DFT results

We ran DFT (PBEsol) on Ta$_{4}$Pd$_{3}$Pt$_{3}$ (Cmmm, no. 65) and found that its bulk modulus B is 238 GPa.
We ran SevenNet-0 (machine-learned potential) on Co$_{2}$GaBiO$_{6}$ (R3, no. 146) (remark: not the ground state) and found that its bulk modulus B is 135 GPa.
We ran DFT (PBEsol) on LiAlSnS$_{4}$ (I-4, no. 82) and found that its bulk modulus B is 27 GPa.
When Y$_{2}$Mn$_{4}$Sn$_{3}$Si (Amm2, no. 38) is calculated with SevenNet-l3i5 (machine-learned potential) (remark: not the ground state), the bulk modulus B is 75 GPa.